DFT results

Compound & Symmetry & Case & Method & Remark & Result \\
\hline
CsCl-type CoSi & - & Pt incorporated on the Co sublattice, Pt doping level: 25% & LDA & doubtful & density of states within about 0.4 eV of the Fermi level 0.803 states/eV per atom; spin polarisation near the Fermi level -2.52 % \\
SnMo$_2$WTe$_8$ & Pm, #6 & Sb incorporated on the Te sublattice (site 8 of 8), 1 out of 16 & PBE+D3(BJ) & - & density of states within about 0.4 eV of the Fermi level 0.478 states/eV per atom \\
(1 1 0)-oriented GaNi$_2$Mg surface & Fm$\bar{3}$m, #225 & 8.3 Å thin film & r2SCAN & - & density of states within about 0.2 eV of the Fermi level 0.477 states/eV per atom \\
CdCaF$_4$ & C2/m, #12 & - & SevenNet-l3i5 (machine-learned potential) & - & lowest optical phonon at the zone centre (negative if imaginary) 83.21 cm⁻¹ \\
VFe2Sn & Fm-3m & Sb substituting for Sn, 25% Sb & MS2 & not the ground state & density of states within about 0.4 eV of the Fermi level 0.648 states/eV per atom; spin polarisation near the Fermi level 69.16 %; net spin moment of the cell 4.988 μB; largest spin moment on one atom 0.678 μB \\
TiSe$_2$ & - & Sc incorporated on the Ti sublattice in a sheet, Sc doping level: 25% & LDA+SOC & doubtful & work function 6.15 eV \\
NiMoP2 & P63/mmc & - & optB88-vdW & doubtful: it includes the strain energy of another functional's geometry & formation energy -0.54 eV per atom \\
(1 1 0)-oriented SiGeO$_4$ surface & I4$_1$md, #109 & 6.5 Å thin film & rigid-ion Morse (force field) & - & surface energy 1.87 J/m² \\
AlAuLaMg & F$\bar{4}$3m, #216 & - & revPBE & without LO-TO splitting & highest zone-center phonon frequency 224 cm⁻¹ \\
SnGeSiN$_4$ & P2$_1$/m, #11 & neutral Ge on the Sn site, 28-atom supercell & HSE06@PBE & - & computed widest gap near the Fermi level 2.894 eV; computed gap between filled and empty levels 2.894 eV \\
WMo3 & Immm & (010) surface, 4.4 Å film & LDA & doubtful: it includes the strain energy of another functional's geometry & surface energy 3.18 J/m² \\
ZrHfSi$_2$O$_8$ & I$\bar{4}$, #82 & - & PBEsol & - & computed widest gap near the Fermi level 4.345 eV; computed gap between filled and empty levels 4.345 eV \\